Simulation summary

Compound	Space group	Case	Method	Remark	Result
(100) Ni2Al5 surface	C2/m, No. 12	13.3 Å slab	GGA-PBEsol	-	average distance from each atom to its closest neighbor 2.436 angstrom; distance between the top and bottom atomic planes of the slab 12.23 angstrom; shortest interatomic distance d_min 2.385 angstrom
Li2TaNbN4	C2/m	(010) surface, 6.1 Å film	LDA	-	average distance from each atom to its closest neighbor 1.948 angstrom; distance between the top and bottom atomic planes of the slab 4.565 angstrom; shortest interatomic distance d_min 1.904 angstrom
(11-20) PdNiSi4 surface	R-3m, No. 166	7.9 Å slab	GGA-PBEsol	-	average distance from each atom to its closest neighbor 2.360 angstrom; distance between the top and bottom atomic planes of the slab 6.062 angstrom; shortest interatomic distance d_min 2.281 angstrom
(11-20) ordered CdSe0.5Te0.5 surface	P3m1, No. 156	9.1 Å slab	GGA-PBE	-	average distance from each atom to its closest neighbor 2.676 angstrom; distance between the top and bottom atomic planes of the slab 7.529 angstrom; shortest interatomic distance d_min 2.600 angstrom
(10-10) Ru2B3 surface	P63/mmc, No. 194	5.0 Å slab	GGA-PBEsol	-	average distance from each atom to its closest neighbor 1.970 angstrom; distance between the top and bottom atomic planes of the slab 3.131 angstrom; shortest interatomic distance d_min 1.750 angstrom
(110) VCoCuAl surface	P4mm, No. 99	7.8 Å slab	GGA-PBE	-	average distance from each atom to its closest neighbor 2.396 angstrom; distance between the top and bottom atomic planes of the slab 6.286 angstrom; shortest interatomic distance d_min 2.276 angstrom
WO2F2	Pmc21, No. 26	ultrathin sheet, number of layers: 1	rev-vdW-DF2	doubtful	average distance from each atom to its closest neighbor 1.820 angstrom
(11-20) ordered Mg0.75Hg0.25S0.25Te0.75 surface	P3m1, No. 156	8.9 Å slab	GGA-PBEsol	-	average distance from each atom to its closest neighbor 2.618 angstrom; distance between the top and bottom atomic planes of the slab 7.437 angstrom; shortest interatomic distance d_min 2.353 angstrom